Calculations on MgCdO2 in R-3m with mBJ yield a calculated E$_g$ (direct) of 3.593 eV.

Calculations on YAlO$_3$ in P3m1 (-2% biaxial strain in the (0001) plane) with r2SCAN yield a lattice constant a of 3.240 angstrom, a unit-cell parameter c of 6.617 angstrom, a volumetric mass density of 4.524 g/cc, a nearest-neighbor distance averaged over all atoms of 1.937 angstrom, a min. Al–1NN distance of 1.757 angstrom and a longest Al–neighbour distance in the first coordination sphere of 1.892 angstrom. As measured, unstrained YAlO3 (Pnma) has a density of 5.37 g/cm³ (298 K, Ce-activated).

With r2SCAN, we obtain for SrLaTi2O6 in I-42m a formation enthalpy of -3.52 eV per atom.

With mBJ, we obtain for LiTl$_2$AlF$_6$ in Fm$\bar{3}$m an electron effective mass of 0.54 m_e.